triclinic Rb₃KCl₈ (rubidium potassium chloride) (P1, #1) by PBEsol => mean distance from Rb to its 7 nearest neighbours 3.290 Å